{"compound": "InGaZnO₄ (amorphous)", "system": "O atom (bonded to 2 Ga and 1 Zn; 3.30 Å from the defect) at an O vacancy holding one H (charge -1; as H on metal; the missing O was bonded to 2 In, 1 Ga and 1 Zn; nearest metals In at 1.6 Å, In at 2.0 Å, Zn at 2.2 Å, Ga at 3.3 Å and Ga at 3.4 Å)", "method": "HSE06 on r²SCAN geometries", "remark": "such values missed their lab check; a learned potential made the glass; metals trap two of the electrons, and in HSE06 such forms are almost never as stable as charge +1", "¹⁷O quadrupolar coupling constant C_Q [MHz]": 5.69}